First-principles data

compound	space group	system	functional	result
PdPtTe4	P21/c	-	r2SCAN meta-GGA	lattice parameter a 6.677 angstrom; unit-cell parameter b 6.667 angstrom; lattice parameter c 6.639 angstrom
NbSSe	-	point defect Bi_Se in a sheet, 1 in 12	GGA-PBEsol	lattice parameter a 3.337 angstrom; vertical height h between the lowest and highest atoms 3.894 angstrom; ⟨d⟩ from the doped site to its 3 NNs 3.051 angstrom; change in the in-plane area per atom -1.194 %
BSb (boron antimonide)	F-43m	point defect C_B, 1 in 27	GGA-PBEsol	lattice parameter a 5.228 angstrom; ⟨d⟩ from the doped site to its 4 NNs 2.263 angstrom; atomic volume change ΔΩ/Ω_0 -0.320 %
CO2 (carbon dioxide)	-	thin film exposing the (0001) face, about 8 Å thick	GGA-PBEsol	lattice parameter a 4.022 angstrom; unit-cell parameter b 6.967 angstrom; mean nearest-neighbor separation 1.334 angstrom; vertical height h between the lowest and highest atoms 7.618 angstrom
NiRuSi4	P4/mmm	-	GGA-PBE	lattice parameter a 3.886 angstrom; lattice parameter c 5.667 angstrom; mass per unit volume 5.279 g/cm³; mean nearest-neighbor separation 2.376 angstrom; shortest interatomic contact 2.361 angstrom
SnSiO4	Cmmm	N substituting for O (4-fold site), 12.5% N	r2SCAN meta-GGA	lattice parameter a 6.272 angstrom; unit-cell parameter b 6.477 angstrom; lattice parameter c 2.963 angstrom; ⟨d⟩ from the doped site to its 4 NNs 2.063 angstrom; atomic volume change ΔΩ/Ω_0 1.843 %
Ta2Si	Ibam	Ge substituting for Si, under -1% of biaxial strain in the (100) plane, 1 in 8	DFT-LDA	lattice parameter a 6.032 angstrom; unit-cell parameter b 6.171 angstrom; lattice parameter c 4.959 angstrom; ⟨d⟩ from the doped site to its 10 NNs 2.600 angstrom; atomic volume change ΔΩ/Ω_0 0.302 %
TiSiC2	P3m1	point defect Ta_Ti (site 1 of 2), 1 in 8	GGA-PBE	lattice parameter a 3.215 angstrom; lattice parameter c 10.66 angstrom; ⟨d⟩ from the doped site to its 4 NNs 2.042 angstrom; atomic volume change ΔΩ/Ω_0 0.754 %